Calculated properties

Zr5Pb3Sn(10-10) surface (space group P63/mcm, no. 193) by r2SCAN meta-GGA -> surface energy 1.2 J/m2
SrPt4As6 (space group C2/c, no. 15) by r2SCAN meta-GGA -> net magnetic moment 0.0 μB/atom
Nb8FeRh23 (space group P4/mmm) by GGA-PBEsol -> bulk modulus 276 GPa
ordered MgTe0.0625S0.9375 (space group I-43m, no. 217) by r2SCANh -> formation energy -1.6 eV/atom
ZrTi2Co3 (space group P4/mmm) by r2SCAN meta-GGA -> bulk modulus 148 GPa
Sc3AlC4 (space group Immm), (112) surface by the study of adsorption in HSE06+D4 (starting from r2SCAN's structures) -> adsorption energy of O by HSE06+D4 -2.63 eV
CaFe2O(AsO4)2 (space group Pnma) by r2SCAN+U -> density 4.12 g/cm³, energy above competing phases 36 meV/atom
La2MoO5 (space group P4/m) by r2SCAN meta-GGA -> volume 15 Å³/atom